Computed values

Cd2HgSTe2 (I-4m2)
functional: r²SCAN
formation energy from the elements: -0.49 eV per atom

MgCd<sub>4</sub>S<sub>5</sub> (I-4m2)
functional: r²SCAN
formation energy from the elements: -0.97 eV per atom

ZrNb<sub>2</sub>N (P4/nmm)
functional: HSE06
formation energy from the elements: -0.90 eV per atom

Ca<sub>2</sub>BiSbO<sub>6</sub> (R-3)
functional: mBEEF
formation energy from the elements: -2.25 eV per atom

Sr6SiO8 (Fm-3m)
functional: rev-vdW-DF2
remark: doubtful: it includes the strain energy of another functional's geometry
formation energy from the elements: -2.86 eV per atom

NiSnGe (F-43m)
functional: PET-OMat-S (machine-learned potential)
formation energy from the elements: -0.14 eV per atom

Sn<sub>3</sub>SSe<sub>2</sub>Te<sub>3</sub> (P3m1)
functional: r²SCAN+rVV10
remark: doubtful: it relaxed to a cell whose proportions differ from the given one's by over 8%
formation energy from the elements: -0.26 eV per atom

SrCd<sub>2</sub>Ga<sub>2</sub> (I4/mmm)
functional: PBEsol+D3
remark: doubtful: it includes the strain energy of another functional's geometry
formation energy from the elements: -0.40 eV per atom

Mo2RuNi (I4/mmm)
functional: MACE-MPA-0 (machine-learned potential)
formation energy from the elements: -0.01 eV per atom

SrPtGa2Si (I4mm)
functional: r²SCAN
formation energy from the elements: -0.73 eV per atom

CsRbCdZn<sub>2</sub>O<sub>4</sub> (Cm)
functional: HSE06
formation energy from the elements: -1.26 eV per atom

Sc<sub>5</sub>YN<sub>6</sub> (P2/m)
functional: rMS-RPBEl
remark: doubtful: it includes the strain energy of another functional's geometry
formation energy from the elements: -1.75 eV per atom

Ir<sub>2</sub>CuNiAl<sub>4</sub> (C222)
functional: PBEsol
formation energy from the elements: -0.69 eV per atom

PInO<sub>3</sub> (Cmc2<sub>1</sub>)
functional: PBEsol
formation energy from the elements: -1.79 eV per atom

Ca<sub>5</sub>MgSSe<sub>5</sub> (Cm)
functional: r²SCAN+rVV10
remark: doubtful: it includes the strain energy of another functional's geometry
formation energy from the elements: -2.20 eV per atom

NiPTe (P3m1)
functional: rVV10
formation energy from the elements: -0.06 eV per atom

HfTa<sub>2</sub>Mo<sub>3</sub>C<sub>6</sub> (P4/mmm)
functional: PBEsol
formation energy from the elements: -0.35 eV per atom

SrAuSF (P4/nmm)
functional: HSE06
formation energy from the elements: -1.99 eV per atom

Ni<sub>9</sub>CdIn<sub>2</sub> (P-3m1)
functional: r²SCAN
formation energy from the elements: 0.03 eV per atom

ZrTi<sub>5</sub>O<sub>3</sub> (P31m)
functional: AM05
formation energy from the elements: -1.85 eV per atom

In<sub>3</sub>AlAs<sub>3</sub>Bi (R3m)
functional: PET-MAD-S 1.6 (machine-learned potential)
formation energy from the elements: -0.28 eV per atom

LaO₆RuSr₂ (#2)
functional: HSE06
remark: not the ground state
formation energy from the elements: -2.44 eV per atom

Cs<sub>2</sub>KRbTe<sub>2</sub> (P-4m2)
functional: MACE-MPA-0 (machine-learned potential)
formation energy from the elements: -1.03 eV per atom

Li<sub>4</sub>NI (P4/nmm)
functional: r²SCAN+D3(BJ)
formation energy from the elements: -0.55 eV per atom